Simulation summary

Within r2SCAN, In2PSb in R3m (-0.75% uniaxial strain along [0001]) is found to have an average volume per atom of 30.2 Å^3/atom.